First-principles data

TiSiC2 (R3m) (+1.5% biaxial strain in the (0001) plane) was studied in PET-OMat-S+D3(BJ) (machine-learned potential), where its softest optical mode frequency at q = 0 (negative if unstable) equals 157.3 cm^-1.